{"formula": "Al3As2Sb", "sg": "I-4m2", "case": "biaxially strained by +2.25% in the (110) plane", "xc": "DFT-PBEsol", "calculated smallest direct gap [eV]": 0.918}
{"formula": "InAl2GaAs2Sb2", "sg": "Pm", "xc": "r2SCAN+D4", "calculated smallest direct gap [eV]": 0.391}
{"formula": "ZnN6", "sg": "P21/c", "case": "+0.75% uniaxial strain along [010]", "xc": "DD-r2SCANH", "calculated smallest direct gap [eV]": 7.017}
{"formula": "Cd3Zn2S4Se", "sg": "R3m", "xc": "DFT (r2SCAN)", "calculated smallest direct gap [eV]": 1.230}
{"formula": "GaAl2PAs2", "sg": "P3m1", "case": "at 4 GPa", "xc": "hybrid DFT (HSE06)", "calculated smallest direct gap [eV]": 2.620}
{"formula": "C6N4", "sg": "P21/c", "xc": "HSEsol", "calculated smallest direct gap [eV]": 3.065}
{"formula": "K2MgC2O6", "sg": "R-3m", "xc": "EV93", "calculated smallest direct gap [eV]": 4.447}
{"formula": "SnC5Si2", "sg": "I-4", "xc": "HISS", "calculated smallest direct gap [eV]": 2.215}